Relaxed structures from a DFT study of SiH3N(CH3)2 adsorbed on Si-terminated NbSi2(10-12) precovered with 3.9 CH3O per nm²

They can include metastable forms and reference structures, such as a clean host or a free molecule. Learned potentials proposed many of the starting structures, and made any amorphous part.

A slab (C8H27NNb27O6Si61), relaxed in rev-vdW-DF2 with the first 45 atoms held:
130
Lattice="14.3393 0 0 -4.658 10.7008 0 0 0 27.5" pbc="T T F"
Si 10.837 1.617 6
Si 6.56 2.243 6.037
Si -0.275 5.184 6
Si 9.787 5.81 6.037
Si 2.952 8.751 6
Si -1.325 9.377 6.037
Si 13.782 0.504 6.487
Si 2.67 4.071 6.487
Si 5.897 7.638 6.487
Nb 8.364 0.541 6.881
Si 4.105 1.081 6.863
Nb 11.592 4.108 6.881
Si 7.332 4.648 6.863
Nb 0.479 7.674 6.881
Si 10.559 8.215 6.863
Nb 0.284 2.986 7.313
Nb 3.511 6.553 7.313
Nb 6.738 10.12 7.313
Nb 1.702 0.082 7.744
Nb 4.929 3.648 7.744
Nb 8.156 7.215 7.744
Si 9.119 3.031 7.763
Si -1.993 6.598 7.763
Si 1.234 10.165 7.763
Si 12.238 1.901 8.138
Si 1.126 5.468 8.138
Si 4.353 9.035 8.138
Si 6.803 2.023 8.588
Si 2.526 2.649 8.626
Si 10.03 5.59 8.588
Si 5.753 6.216 8.626
Si -1.082 9.157 8.588
Si 8.981 9.783 8.626
Si 9.748 0.911 9.076
Si -1.364 4.478 9.076
Si 1.863 8.045 9.076
Nb 4.331 0.947 9.47
Si 0.071 1.487 9.451
Nb 7.558 4.514 9.47
Si 3.298 5.054 9.451
Nb 10.785 8.081 9.47
Si 6.525 8.621 9.451
Nb 10.589 3.393 9.901
Nb -0.523 6.96 9.901
Nb 2.704 10.526 9.901
Nb 12.005 0.482 10.279
Si 5.093 3.432 10.327
Nb 0.902 4.063 10.334
Si 8.341 7.015 10.338
Nb 4.128 7.634 10.294
Si -2.8 10.559 10.34
Si 8.199 2.311 10.698
Si 11.446 5.858 10.734
Si 0.345 9.426 10.682
Si 4.954 10.197 11.143
Si 2.742 2.412 11.204
Si 12.833 3.069 11.173
Si 5.938 5.983 11.231
Si 1.753 6.697 11.155
Si 9.165 9.549 11.308
Si 5.713 1.345 11.739
Si 8.918 4.886 11.697
Si -2.173 8.478 11.714
Nb 0.279 1.374 12.001
Nb 3.516 4.961 12.018
Nb 6.729 8.521 12.009
Si 10.493 1.827 12.114
Si -0.649 5.415 12.196
Si 2.63 9.001 12.188
Nb 6.583 3.781 12.443
Nb 3.328 0.218 12.463
Nb 9.842 7.284 12.569
Nb 8.007 0.825 12.849
Nb 0.094 7.998 12.829
Si 12.199 0.194 12.902
Nb 11.174 4.408 12.901
Si 4.406 7.383 12.899
Si 1.156 3.638 12.955
Si 7.454 6.333 13.142
Si 4.22 2.784 13.163
Si -3.704 9.892 13.31
Si 1.551 5.877 13.424
Si 8.951 3.095 13.458
Si 1 10.286 13.458
Si 12.76 2.491 13.556
Si -2.058 6.84 13.614
Si 5.101 9.778 13.742
O 3.613 1.619 14.311
O 6.897 5.201 14.322
H 9.76 7.803 14.358
O 6.688 0.238 14.684
O 1.126 6.918 14.724
H 10.846 4.572 14.798
Si 10.203 6.069 14.806
O -4.039 10.267 14.934
H 2.809 8.07 15.242
H 1.839 2.156 15.276
H 5.07 5.506 15.274
O 5.383 9.352 15.362
C 2.871 1.856 15.515
H 6.017 2.02 15.542
C 6.145 5.476 15.514
N -2.49 6.669 15.549
H 8.64 9.105 15.484
H 13.08 0.179 15.569
H -1.567 4.749 15.665
C 1.988 7.506 15.715
C 9.145 10.057 15.727
C 6.351 1.013 15.839
H -3.014 8.714 15.808
H 6.451 6.446 15.937
H 9.645 0.603 16.035
H 9.319 5.878 16.01
H 2.846 0.916 16.084
H 3.369 2.647 16.1
H 6.352 4.669 16.233
C -1.673 5.66 16.266
C -2.468 7.922 16.327
H 1.372 8.188 16.321
H 5.552 0.506 16.404
H 2.407 6.713 16.353
C 5.234 10.296 16.417
H 7.255 1.099 16.459
H -0.674 6.08 16.456
H -1.425 8.252 16.458
H 9.447 10.053 16.788
H 6.177 10.358 16.985
H 4.432 9.968 17.101
H -2.154 5.412 17.228
H -2.917 7.746 17.32

A slab (C8H27NNb27O6Si61), relaxed in rev-vdW-DF2 with the first 45 atoms held:
130
Lattice="14.3393 0 0 -4.658 10.7008 0 0 0 27.5" pbc="T T F"
Si 10.837 1.617 6
Si 6.56 2.243 6.037
Si -0.275 5.184 6
Si 9.787 5.81 6.037
Si 2.952 8.751 6
Si -1.325 9.377 6.037
Si 13.782 0.504 6.487
Si 2.67 4.071 6.487
Si 5.897 7.638 6.487
Nb 8.364 0.541 6.881
Si 4.105 1.081 6.863
Nb 11.592 4.108 6.881
Si 7.332 4.648 6.863
Nb 0.479 7.674 6.881
Si 10.559 8.215 6.863
Nb 0.284 2.986 7.313
Nb 3.511 6.553 7.313
Nb 6.738 10.12 7.313
Nb 1.702 0.082 7.744
Nb 4.929 3.648 7.744
Nb 8.156 7.215 7.744
Si 9.119 3.031 7.763
Si -1.993 6.598 7.763
Si 1.234 10.165 7.763
Si 12.238 1.901 8.138
Si 1.126 5.468 8.138
Si 4.353 9.035 8.138
Si 6.803 2.023 8.588
Si 2.526 2.649 8.626
Si 10.03 5.59 8.588
Si 5.753 6.216 8.626
Si -1.082 9.157 8.588
Si 8.981 9.783 8.626
Si 9.748 0.911 9.076
Si -1.364 4.478 9.076
Si 1.863 8.045 9.076
Nb 4.331 0.947 9.47
Si 0.071 1.487 9.451
Nb 7.558 4.514 9.47
Si 3.298 5.054 9.451
Nb 10.785 8.081 9.47
Si 6.525 8.621 9.451
Nb 10.589 3.393 9.901
Nb -0.523 6.96 9.901
Nb 2.704 10.526 9.901
Nb 12.006 0.507 10.304
Si 5.08 3.423 10.322
Nb 0.89 4.056 10.294
Si 8.306 6.991 10.316
Nb 4.122 7.635 10.302
Si -2.79 10.585 10.33
Si 8.213 2.295 10.704
Si 11.44 5.861 10.692
Si 0.342 9.417 10.73
Si 1.718 6.612 11.141
Si 12.831 3.062 11.15
Si 5.959 6.016 11.244
Si 9.143 9.549 11.213
Si 4.955 10.191 11.163
Si 2.707 2.416 11.274
Si 8.927 4.918 11.72
Si -2.18 8.434 11.713
Si 5.708 1.316 11.762
Nb 0.267 1.384 12.033
Nb 3.53 4.951 12.008
Nb 6.754 8.506 12.02
Si -0.674 5.417 12.145
Si 2.574 8.988 12.149
Si 10.415 1.865 12.189
Nb 6.563 3.796 12.391
Nb 9.794 7.353 12.414
Nb 3.334 0.186 12.569
Nb 7.988 0.81 12.842
Nb 11.187 4.383 12.823
Si 12.235 0.312 12.913
Si 1.12 3.828 12.899
Si 4.402 7.471 12.918
Nb 0.083 7.949 12.877
Si -3.704 9.881 13.126
Si 7.36 6.21 13.242
Si 4.179 2.803 13.263
Si 8.822 3.183 13.529
Si 1.92 6.303 13.54
Si -2.228 6.663 13.501
Si 1.015 10.244 13.535
Si 12.999 2.762 13.753
Si 5.256 9.938 13.762
H -1.933 10.072 14.14
O 10.095 8.709 14.278
O 6.701 0.315 14.714
O 9.845 3.989 14.671
O -1.307 7.554 14.675
Si 3.319 0.915 15.065
N 3.959 2.697 15.237
H 8.401 9.309 15.344
O 13.166 2.636 15.424
H 1.98 3.456 15.44
O 5.521 9.675 15.412
H 6.021 2.221 15.451
H 6.384 7.763 15.526
C 9.363 8.799 15.507
H -0.082 0.883 15.722
H 3.282 4.664 15.668
H 2.736 9.301 15.702
H 2.005 1.069 15.771
H 5.598 3.929 15.778
C 5.272 2.883 15.902
C 2.982 3.619 15.856
H -0.482 6.065 15.9
H 9.179 7.771 15.853
C 2.454 10.344 15.921
H 10.403 2.429 15.959
C 10.128 3.496 15.99
C -0.959 7.055 15.977
H 4.183 0.219 16.086
C 5.706 8.437 16.081
H 12.534 0.816 16.219
C 13.432 1.459 16.171
H 4.741 7.912 16.21
H 7.985 0.174 16.322
H 9.964 9.345 16.251
H 10.974 4.071 16.39
H -0.256 7.77 16.428
H 9.235 3.634 16.62
H -1.87 6.983 16.593
H 1.619 10.361 16.639
H 2.952 3.433 16.944
H 5.174 2.648 16.976
H 6.132 8.642 17.077
H -0.619 1.753 17.193

A slab (C8H27NNb27O6Si61), relaxed in rev-vdW-DF2 with the first 45 atoms held:
130
Lattice="14.3393 0 0 -4.658 10.7008 0 0 0 27.5" pbc="T T F"
Si 10.837 1.617 6
Si 6.56 2.243 6.037
Si -0.275 5.184 6
Si 9.787 5.81 6.037
Si 2.952 8.751 6
Si -1.325 9.377 6.037
Si 13.782 0.504 6.487
Si 2.67 4.071 6.487
Si 5.897 7.638 6.487
Nb 8.364 0.541 6.881
Si 4.105 1.081 6.863
Nb 11.592 4.108 6.881
Si 7.332 4.648 6.863
Nb 0.479 7.674 6.881
Si 10.559 8.215 6.863
Nb 0.284 2.986 7.313
Nb 3.511 6.553 7.313
Nb 6.738 10.12 7.313
Nb 1.702 0.082 7.744
Nb 4.929 3.648 7.744
Nb 8.156 7.215 7.744
Si 9.119 3.031 7.763
Si -1.993 6.598 7.763
Si 1.234 10.165 7.763
Si 12.238 1.901 8.138
Si 1.126 5.468 8.138
Si 4.353 9.035 8.138
Si 6.803 2.023 8.588
Si 2.526 2.649 8.626
Si 10.03 5.59 8.588
Si 5.753 6.216 8.626
Si -1.082 9.157 8.588
Si 8.981 9.783 8.626
Si 9.748 0.911 9.076
Si -1.364 4.478 9.076
Si 1.863 8.045 9.076
Nb 4.331 0.947 9.47
Si 0.071 1.487 9.451
Nb 7.558 4.514 9.47
Si 3.298 5.054 9.451
Nb 10.785 8.081 9.47
Si 6.525 8.621 9.451
Nb 10.589 3.393 9.901
Nb -0.523 6.96 9.901
Nb 2.704 10.526 9.901
Si 5.073 3.428 10.32
Nb 0.903 4.059 10.307
Si 8.353 7.011 10.349
Nb 4.121 7.631 10.304
Si -2.798 10.563 10.33
Nb 12.012 0.521 10.384
Si 8.169 2.302 10.703
Si 11.45 5.854 10.726
Si 0.347 9.433 10.682
Si 2.709 2.413 11.244
Si 12.883 3.11 11.154
Si 5.928 5.998 11.218
Si 1.718 6.624 11.157
Si 9.221 9.523 11.167
Si 4.959 10.192 11.321
Si 8.947 4.898 11.647
Si -2.164 8.466 11.652
Si 5.699 1.319 11.77
Nb 0.322 1.341 12.026
Si 10.3 1.862 12.025
Nb 3.494 4.96 12.022
Nb 6.785 8.508 12.049
Si 2.577 9.053 12.142
Si -0.655 5.393 12.271
Nb 6.568 3.781 12.413
Nb 3.331 0.196 12.481
Nb 9.826 7.294 12.569
Nb 0.093 7.979 12.768
Nb 7.972 0.873 12.92
Si 1.139 3.811 12.942
Nb 11.143 4.397 12.88
Si 4.19 7.415 12.92
Si 7.373 6.207 13.145
Si 12.413 1.959 13.173
Si 4.211 2.784 13.153
Si -3.659 9.795 13.221
Si 8.834 3.312 13.514
Si 0.981 10.234 13.519
Si -2.082 6.897 13.616
Si 8.262 10.141 13.559
Si 1.769 6.23 13.773
Si 5.463 9.126 14.125
O 3.596 1.62 14.297
H 9.563 7.142 14.517
O 4.729 10.643 14.485
O 6.609 0.316 14.714
H 11.442 4.327 14.745
Si 10.329 5.722 14.86
H 1.822 2.253 15.203
O 8.087 10.203 15.251
H 3.783 4.933 15.41
O 2.008 6.054 15.425
C 2.803 1.829 15.474
N -2.512 6.671 15.536
H 9.196 1.579 15.724
H 5.951 2.06 15.654
H -1.186 5.011 15.66
H 6.155 6.6 15.704
O 5.599 8.619 15.703
C 9.568 0.547 15.792
H -3.586 8.479 15.791
C 6.159 1.005 15.891
H 13.485 1.36 15.862
H 10.636 0.547 16.047
H 2.663 0.849 15.954
H 7.475 7.776 16.018
H -4.378 10.687 16.033
C 13.557 0.283 16.11
H 9.531 5.397 16.093
C 3.152 5.535 16.089
H 3.332 2.512 16.156
C -1.449 5.908 16.234
C 6.408 7.559 16.188
H 5.251 0.518 16.277
H -0.549 6.536 16.328
C -2.792 7.909 16.289
H -1.882 8.531 16.334
H 3.758 6.368 16.481
H 4.352 10.681 16.548
H 6.953 0.948 16.647
H 2.821 4.905 16.931
H 13.213 0.126 17.144
H -1.802 5.61 17.236
H 6.225 7.467 17.27
H -3.111 7.651 17.313

A slab (C8H27NNb27O6Si61), relaxed in rev-vdW-DF2 with the first 45 atoms held:
130
Lattice="14.3393 0 0 -4.658 10.7008 0 0 0 27.5" pbc="T T F"
Si 10.837 1.617 6
Si 6.56 2.243 6.037
Si -0.275 5.184 6
Si 9.787 5.81 6.037
Si 2.952 8.751 6
Si -1.325 9.377 6.037
Si 13.782 0.504 6.487
Si 2.67 4.071 6.487
Si 5.897 7.638 6.487
Nb 8.364 0.541 6.881
Si 4.105 1.081 6.863
Nb 11.592 4.108 6.881
Si 7.332 4.648 6.863
Nb 0.479 7.674 6.881
Si 10.559 8.215 6.863
Nb 0.284 2.986 7.313
Nb 3.511 6.553 7.313
Nb 6.738 10.12 7.313
Nb 1.702 0.082 7.744
Nb 4.929 3.648 7.744
Nb 8.156 7.215 7.744
Si 9.119 3.031 7.763
Si -1.993 6.598 7.763
Si 1.234 10.165 7.763
Si 12.238 1.901 8.138
Si 1.126 5.468 8.138
Si 4.353 9.035 8.138
Si 6.803 2.023 8.588
Si 2.526 2.649 8.626
Si 10.03 5.59 8.588
Si 5.753 6.216 8.626
Si -1.082 9.157 8.588
Si 8.981 9.783 8.626
Si 9.748 0.911 9.076
Si -1.364 4.478 9.076
Si 1.863 8.045 9.076
Nb 4.331 0.947 9.47
Si 0.071 1.487 9.451
Nb 7.558 4.514 9.47
Si 3.298 5.054 9.451
Nb 10.785 8.081 9.47
Si 6.525 8.621 9.451
Nb 10.589 3.393 9.901
Nb -0.523 6.96 9.901
Nb 2.704 10.526 9.901
Nb 12.011 0.507 10.3
Si 5.099 3.43 10.322
Nb 0.895 4.066 10.294
Si 8.326 7.008 10.319
Nb 4.116 7.617 10.269
Si -2.775 10.572 10.321
Si 8.221 2.278 10.677
Si 11.445 5.862 10.701
Si 0.347 9.433 10.72
Si 4.942 10.163 11.15
Si 2.711 2.426 11.234
Si 12.843 3.078 11.152
Si 1.715 6.651 11.171
Si 9.167 9.558 11.23
Si 5.925 5.998 11.251
Si 8.954 4.916 11.724
Si -2.165 8.468 11.728
Si 5.715 1.342 11.789
Nb 0.278 1.39 12.006
Nb 3.498 4.966 12.016
Nb 6.745 8.511 12.018
Si 10.493 1.871 12.146
Si -0.653 5.444 12.146
Si 2.554 8.981 12.169
Nb 3.369 0.225 12.437
Nb 6.567 3.801 12.432
Nb 9.812 7.361 12.429
Nb 11.218 4.378 12.846
Si 12.288 0.371 12.903
Nb 8.025 0.839 12.901
Si 1.095 3.82 12.913
Si 4.341 7.419 12.882
Nb 0.08 8 12.891
Si 7.47 6.329 13.145
Si -3.647 9.909 13.143
Si 4.21 2.781 13.158
Si 8.905 3.145 13.437
Si -2.222 6.678 13.486
Si 1.744 6.164 13.583
Si 5.373 10.014 13.553
Si 1.048 10.322 13.674
Si 13.048 2.721 13.759
O 3.573 1.623 14.306
O 6.877 5.198 14.32
O 10.084 8.766 14.299
H 8.17 1.326 14.694
O 9.779 3.894 14.707
O -1.367 7.54 14.712
H 1.639 2.018 15.001
H 5.068 5.771 15.197
H 8.235 9.188 15.177
Si 3.31 10.304 15.202
H 3.194 8.795 15.259
C 2.659 1.865 15.385
H 6.215 2.039 15.433
O -0.89 2.294 15.363
C 6.091 5.477 15.485
C 9.288 9.032 15.462
N 1.472 10.624 15.636
H 10.678 2.387 15.858
H 2.664 0.975 16.035
H 2.982 2.752 15.955
C 10.052 3.286 15.977
H 9.664 9.933 15.972
H 0.332 3.847 16.051
H 6.056 4.56 16.092
H 6.562 6.289 16.062
C -1.266 7.064 16.059
H 9.365 8.157 16.126
C 5.947 1.286 16.188
H -0.283 6.592 16.219
H 1.045 8.628 16.155
C -0.595 3.302 16.319
H -2.059 6.324 16.252
H -1.408 4.045 16.394
H 8.656 0.002 16.486
H 4.903 1.435 16.487
H 9.104 3.015 16.469
C 0.871 9.637 16.548
H 10.586 4.026 16.591
H -0.214 9.814 16.627
H -1.392 7.913 16.746
H 6.594 1.412 17.074
H -0.458 2.821 17.299
H 1.324 9.72 17.551

A slab (C8H27NNb27O6Si61), relaxed in rev-vdW-DF2 with the first 45 atoms held:
130
Lattice="14.3393 0 0 -4.658 10.7008 0 0 0 27.5" pbc="T T F"
Si 10.837 1.617 6
Si 6.56 2.243 6.037
Si -0.275 5.184 6
Si 9.787 5.81 6.037
Si 2.952 8.751 6
Si -1.325 9.377 6.037
Si 13.782 0.504 6.487
Si 2.67 4.071 6.487
Si 5.897 7.638 6.487
Nb 8.364 0.541 6.881
Si 4.105 1.081 6.863
Nb 11.592 4.108 6.881
Si 7.332 4.648 6.863
Nb 0.479 7.674 6.881
Si 10.559 8.215 6.863
Nb 0.284 2.986 7.313
Nb 3.511 6.553 7.313
Nb 6.738 10.12 7.313
Nb 1.702 0.082 7.744
Nb 4.929 3.648 7.744
Nb 8.156 7.215 7.744
Si 9.119 3.031 7.763
Si -1.993 6.598 7.763
Si 1.234 10.165 7.763
Si 12.238 1.901 8.138
Si 1.126 5.468 8.138
Si 4.353 9.035 8.138
Si 6.803 2.023 8.588
Si 2.526 2.649 8.626
Si 10.03 5.59 8.588
Si 5.753 6.216 8.626
Si -1.082 9.157 8.588
Si 8.981 9.783 8.626
Si 9.748 0.911 9.076
Si -1.364 4.478 9.076
Si 1.863 8.045 9.076
Nb 4.331 0.947 9.47
Si 0.071 1.487 9.451
Nb 7.558 4.514 9.47
Si 3.298 5.054 9.451
Nb 10.785 8.081 9.47
Si 6.525 8.621 9.451
Nb 10.589 3.393 9.901
Nb -0.523 6.96 9.901
Nb 2.704 10.526 9.901
Nb 12.009 0.505 10.3
Si 5.087 3.432 10.33
Nb 0.898 4.077 10.302
Si 8.312 7.006 10.326
Nb 4.118 7.62 10.287
Si -2.8 10.58 10.308
Si 8.235 2.28 10.702
Si 11.442 5.862 10.694
Si 0.335 9.435 10.711
Si 4.947 10.175 11.142
Si 2.713 2.442 11.235
Si 12.84 3.061 11.153
Si 5.946 5.992 11.23
Si 1.732 6.628 11.157
Si 9.152 9.56 11.244
Si 5.706 1.327 11.671
Si 8.918 4.947 11.742
Si -2.179 8.459 11.746
Nb 0.291 1.389 12.016
Nb 3.521 4.936 12.021
Nb 6.731 8.482 12.032
Si -0.666 5.426 12.145
Si 10.497 1.861 12.19
Si 2.566 9.004 12.227
Nb 3.359 0.226 12.371
Nb 9.805 7.359 12.427
Nb 6.533 3.762 12.505
Nb 11.213 4.392 12.832
Nb 0.102 7.964 12.838
Si 12.302 0.322 12.915
Nb 7.966 0.879 12.895
Si 1.168 3.946 12.916
Si 4.366 7.407 12.903
Si -3.643 9.907 13.132
Si 4.169 2.634 13.238
Si 8.904 3.207 13.443
Si 7.379 6.289 13.372
Si -2.206 6.69 13.499
Si 5.132 9.879 13.545
Si 0.928 10.318 13.616
Si -1.077 3.011 13.776
Si 2.032 6.45 13.776
H 6.348 4.988 13.911
O 10.105 8.774 14.293
Si 6.391 2.005 14.705
O 9.849 3.921 14.696
O -1.271 7.523 14.697
H 7.901 1.276 14.769
O 7.731 6.569 14.996
N 5.602 0.377 15.423
O -0.835 2.752 15.424
O 2.307 6.175 15.415
H 8.395 9.328 15.359
H 3.582 1.019 15.486
H 0.8 1.438 15.464
C 9.444 9.044 15.539
H 10.658 2.217 15.624
H 3.391 4.398 15.641
H 4.366 5.895 15.638
H -0.571 5.853 15.773
H 2.841 10.171 15.785
C 10.257 3.21 15.884
H 6.838 4.916 15.92
C -0.915 6.886 15.941
C 0.383 2.305 16.008
H 6.639 2.686 16.033
H 1.139 3.112 15.995
C 3.405 5.456 15.963
C 4.298 0.471 16.114
H 9.472 8.126 16.14
H 9.973 9.858 16.058
C 7.459 5.798 16.153
H -0.754 10.16 16.305
C 1.885 10.331 16.3
H 11.049 3.797 16.366
H -0.095 7.461 16.392
H 1.45 9.349 16.544
H 9.389 3.103 16.553
H 8.408 5.45 16.595
H -1.795 6.884 16.605
H 6.929 6.425 16.889
H 4.427 1.002 17.073
H 0.181 2.019 17.052
H 3.335 5.505 17.06
H 6.719 0.195 17.231

A slab (C8H27NNb27O6Si61), relaxed in rev-vdW-DF2 with the first 45 atoms held:
130
Lattice="14.3393 0 0 -4.658 10.7008 0 0 0 27.5" pbc="T T F"
Si 10.837 1.617 6
Si 6.56 2.243 6.037
Si -0.275 5.184 6
Si 9.787 5.81 6.037
Si 2.952 8.751 6
Si -1.325 9.377 6.037
Si 13.782 0.504 6.487
Si 2.67 4.071 6.487
Si 5.897 7.638 6.487
Nb 8.364 0.541 6.881
Si 4.105 1.081 6.863
Nb 11.592 4.108 6.881
Si 7.332 4.648 6.863
Nb 0.479 7.674 6.881
Si 10.559 8.215 6.863
Nb 0.284 2.986 7.313
Nb 3.511 6.553 7.313
Nb 6.738 10.12 7.313
Nb 1.702 0.082 7.744
Nb 4.929 3.648 7.744
Nb 8.156 7.215 7.744
Si 9.119 3.031 7.763
Si -1.993 6.598 7.763
Si 1.234 10.165 7.763
Si 12.238 1.901 8.138
Si 1.126 5.468 8.138
Si 4.353 9.035 8.138
Si 6.803 2.023 8.588
Si 2.526 2.649 8.626
Si 10.03 5.59 8.588
Si 5.753 6.216 8.626
Si -1.082 9.157 8.588
Si 8.981 9.783 8.626
Si 9.748 0.911 9.076
Si -1.364 4.478 9.076
Si 1.863 8.045 9.076
Nb 4.331 0.947 9.47
Si 0.071 1.487 9.451
Nb 7.558 4.514 9.47
Si 3.298 5.054 9.451
Nb 10.785 8.081 9.47
Si 6.525 8.621 9.451
Nb 10.589 3.393 9.901
Nb -0.523 6.96 9.901
Nb 2.704 10.526 9.901
Nb 12.002 0.498 10.305
Si 5.098 3.439 10.316
Nb 0.89 4.064 10.304
Si 8.324 7.004 10.315
Nb 4.117 7.631 10.305
Si -2.788 10.572 10.316
Si 8.222 2.294 10.703
Si 11.45 5.86 10.702
Si 0.337 9.428 10.703
Si 2.714 2.433 11.23
Si 12.831 3.072 11.17
Si 5.942 6 11.231
Si 1.718 6.639 11.169
Si 9.169 9.566 11.229
Si 4.946 10.207 11.161
Si 5.713 1.343 11.73
Si 8.942 4.908 11.729
Si -2.169 8.476 11.729
Nb 0.289 1.398 12.01
Nb 3.517 4.965 12.01
Nb 6.744 8.532 12.01
Si 10.452 1.863 12.147
Si -0.66 5.431 12.145
Si 2.564 8.998 12.145
Nb 3.35 0.233 12.421
Nb 6.578 3.8 12.422
Nb 9.809 7.365 12.417
Si 12.25 0.192 12.947
Nb 7.961 0.831 12.872
Si 1.135 3.763 12.941
Nb 11.19 4.398 12.873
Si 4.363 7.323 12.946
Nb 0.079 7.966 12.875
Si 4.221 2.78 13.152
Si 7.454 6.348 13.151
Si -3.665 9.913 13.151
Si 8.883 3.129 13.492
Si -2.227 6.697 13.491
Si 4.905 9.642 13.547
Si 0.994 10.269 13.489
Si 12.794 2.506 13.566
Si 1.689 6.08 13.564
O 3.64 1.616 14.303
O 6.879 5.181 14.299
O 10.103 8.735 14.29
O 6.564 0.449 14.673
O 9.794 4.018 14.669
O -1.317 7.58 14.671
H 1.852 2.106 15.264
H 5.125 5.703 15.304
H 8.292 9.094 15.264
C 2.893 1.831 15.505
C 6.164 5.399 15.52
C 9.353 8.911 15.497
H 2.612 9.628 15.927
H 10.657 2.634 15.98
C 10.102 3.585 15.999
H -0.501 6.153 15.97
C -1.008 7.131 15.996
H 6.209 10.596 16.049
C 2.232 10.66 15.98
H 2.904 0.892 16.078
H 3.363 2.635 16.094
H 6.163 4.452 16.081
H 6.669 6.183 16.106
H 9.446 7.985 16.086
H 9.765 9.758 16.069
H 4.859 8.548 16.291
H 7.67 0.612 16.398
H 10.728 4.36 16.466
H -0.337 7.875 16.452
H 9.166 3.464 16.57
H -1.939 7.056 16.583
H 1.331 10.695 16.615
C 6.485 10.528 17.118
H 12.159 0.234 17.232
C 5.129 8.531 17.364
N 6.434 9.143 17.564
H 10.443 0.481 17.683
H 5.139 7.481 17.693
H 4.325 9.056 17.922
H 8.799 9.177 18.655
H 7.469 7.112 18.825
Si 7.437 8.605 18.863
H 6.98 9.008 20.238

A slab (C8H27NNb27O6Si61), relaxed in rev-vdW-DF2 with the first 45 atoms held:
130
Lattice="14.3393 0 0 -4.658 10.7008 0 0 0 30" pbc="T T F"
Si 10.837 1.617 6
Si 6.56 2.243 6.037
Si -0.275 5.184 6
Si 9.787 5.81 6.037
Si 2.952 8.751 6
Si -1.325 9.377 6.037
Si 13.782 0.504 6.487
Si 2.67 4.071 6.487
Si 5.897 7.638 6.487
Nb 8.364 0.541 6.881
Si 4.105 1.081 6.863
Nb 11.592 4.108 6.881
Si 7.332 4.648 6.863
Nb 0.479 7.674 6.881
Si 10.559 8.215 6.863
Nb 0.284 2.986 7.313
Nb 3.511 6.553 7.313
Nb 6.738 10.12 7.313
Nb 1.702 0.082 7.744
Nb 4.929 3.648 7.744
Nb 8.156 7.215 7.744
Si 9.119 3.031 7.763
Si -1.993 6.598 7.763
Si 1.234 10.165 7.763
Si 12.238 1.901 8.138
Si 1.126 5.468 8.138
Si 4.353 9.035 8.138
Si 6.803 2.023 8.588
Si 2.526 2.649 8.626
Si 10.03 5.59 8.588
Si 5.753 6.216 8.626
Si -1.082 9.157 8.588
Si 8.981 9.783 8.626
Si 9.748 0.911 9.076
Si -1.364 4.478 9.076
Si 1.863 8.045 9.076
Nb 4.331 0.947 9.47
Si 0.071 1.487 9.451
Nb 7.558 4.514 9.47
Si 3.298 5.054 9.451
Nb 10.785 8.081 9.47
Si 6.525 8.621 9.451
Nb 10.589 3.393 9.901
Nb -0.523 6.96 9.901
Nb 2.704 10.526 9.901
Nb 12.002 0.497 10.304
Si 5.098 3.439 10.317
Nb 0.89 4.064 10.304
Si 8.324 7.005 10.317
Nb 4.117 7.632 10.304
Si -2.787 10.571 10.315
Si 8.221 2.294 10.706
Si 11.45 5.86 10.703
Si 0.338 9.427 10.702
Si 2.714 2.433 11.229
Si 12.83 3.072 11.17
Si 5.942 6 11.229
Si 1.719 6.638 11.169
Si 9.167 9.566 11.23
Si 4.946 10.208 11.166
Si 5.715 1.343 11.728
Si 8.941 4.908 11.733
Si -2.169 8.475 11.729
Nb 0.29 1.398 12.009
Nb 3.517 4.963 12.01
Nb 6.743 8.532 12.01
Si 10.451 1.865 12.147
Si -0.662 5.43 12.145
Si 2.566 8.998 12.144
Nb 3.352 0.234 12.418
Nb 6.575 3.801 12.424
Nb 9.807 7.367 12.421
Si 12.247 0.194 12.941
Nb 7.963 0.828 12.875
Si 1.133 3.763 12.94
Nb 11.189 4.398 12.874
Si 4.366 7.32 12.942
Nb 0.079 7.965 12.874
Si -3.66 9.913 13.146
Si 4.22 2.778 13.15
Si 7.45 6.348 13.153
Si 8.879 3.129 13.496
Si -2.23 6.697 13.491
Si 0.995 10.267 13.486
Si 12.797 2.507 13.567
Si 1.689 6.08 13.563
Si 4.897 9.633 13.558
O 3.643 1.612 14.302
O 6.87 5.193 14.31
O 10.117 8.749 14.305
O 6.555 0.452 14.669
O 9.795 4.014 14.671
O -1.314 7.576 14.672
H 1.844 2.091 15.249
H 8.323 9.26 15.237
H 5.12 5.761 15.302
C 2.885 1.824 15.498
C 6.148 5.429 15.524
C 9.356 8.972 15.496
C 6.832 0.009 16.001
H 10.61 2.584 15.964
C 10.105 3.563 15.994
H -0.507 6.13 15.955
C -1.004 7.113 15.992
H 2.661 9.721 15.991
H 2.899 0.885 16.071
H 3.345 2.632 16.09
H 6.117 4.483 16.085
H 6.668 6.198 16.117
H 9.346 8.032 16.07
H 9.825 9.769 16.096
H 7.509 0.745 16.463
H 10.778 4.303 16.452
H -0.325 7.846 16.453
H 11.327 0.051 16.552
H 9.174 3.485 16.579
H -1.935 7.04 16.578
H 1.232 10.657 16.571
H 6.331 9.001 16.668
H 5.029 10.177 16.956
C 6.104 9.98 17.116
H 7.525 7.63 18.501
N 6.415 9.982 18.538
H 11.342 1.391 18.784
H 9.057 9.434 18.974
H 9.689 0.778 19.064
C 10.76 0.539 19.194
Si 7.644 8.955 19.177
H 10.961 0.475 20.272
H 7.43 8.836 20.647
